First-principles data

Formula  Symmetry  Case  Functional  Remark  Result
Cd2K2F2Br3Cl  Pm, #6  -  PBEsol+D3  doubtful: it includes the strain energy of another functional's geometry  E_mix (ref. KCdFCl2 and KCdFBr2, both P21/m) 5.607 meV atom⁻¹
Mg4SrBa5  P4/mmm, #123  Y at the Ba position (4-fold site), 1 in every 20 substituted  r2SCAN+D3(BJ)  -  density of states within about 0.4 eV of the Fermi energy 1.009 states/eV per atom
HfY5N6  C2/m, #12  neutral Y vacancy (site 1 of 3), cell size N_atoms = 36  r2SCAN  -  density of states within about 0.4 eV of the Fermi energy 0.014 states/eV per atom
SnZn8Au6  R-3, #148  -  r2SCAN  -  density of states within about 0.4 eV of the Fermi energy 0.240 states/eV per atom
Al6Ga2Ru  P31m, #157  neutral N interstitial, 27-atom supercell, referenced to the pure elements  PBEsol  -  ΔE_f -0.52 eV
ZnFeLa2O6  R-3, #148  -  r2SCAN+rVV10  -  density of states within about 0.4 eV of the Fermi energy 0.149 states/eV per atom; spin polarization near E_F 95.20 %; highest spin moment of any atom 3.432 μB
Ni7W  P-6m2, #187  Pt at the Ni position (site 2 of 3), 1 in every 21 substituted  HSE06  doubtful: it includes the strain energy of another functional's geometry  substitution energy E_sub -0.51 eV
AlHf4C2Se  P-6m2, #187  (11-20) slab, slab thickness = 8.3 Å  r2SCAN  -  density of states within about 0.2 eV of the Fermi energy 0.480 states/eV per atom
In2AgTe3I  Cm, #8  (010) slab, slab thickness = 11.1 Å  sX-LDA  -  computed direct band gap 0.932 eV
ZnCd2SeTe2  Cmc21, #36  -  Stillinger-Weber (force field)  -  volume 29.8 Å³/atom
InPd3Mg4  P4/mmm, #123  neutral In on the Pd site (site 1 of 3), cell size N_atoms = 32  HSE12  -  density of states within about 0.4 eV of the Fermi energy 0.254 states/eV per atom
AlFrGe  P4/nmm, #129  (100) slab, slab thickness = 10.8 Å  r2SCAN  -  ⟨d_NN⟩ 2.935 Å; separation of the film's two opposite outermost atomic planes 9.944 Å; shortest interatomic distance 2.495 Å
AlPtHf  P-62c, #190  Pd at the Pt position (9-fold site), 1 in every 12 substituted  HSE06  -  density of states within about 0.4 eV of the Fermi energy 0.286 states/eV per atom
NiFeMn2  I-4m2, #119  W at the Mn position (site 1 of 2), 1 in every 16 substituted  PET-OMat-S (machine-learned potential)  doubtful: it relaxed to a cell whose proportions differ from the given one's by over 8%  substitution energy E_sub 0.49 eV
Pd5RuGeSi2  Amm2, #38  -  r2SCAN-L  doubtful: it includes the strain energy of another functional's geometry  E_form -0.43 eV/atom
fergusonite lanthanum niobate  C2/c, #15  P at the O position (site 2 of 2), 1 in every 16 substituted  HSE06  -  computed E_LUMO − E_HOMO 1.578 eV; total spin magnetic moment of the cell 1 μB; highest spin moment of any atom 0.411 μB